First-principles data

r²SCAN run on Hf3Ni12Sn in P4/mmm finished: reflectance (λ = 450 nm) = 54 %, reflectance (λ = 550 nm) = 63 %, reflectance (λ = 633 nm) = 62 %, reflectance (λ = 650 nm) = 63 %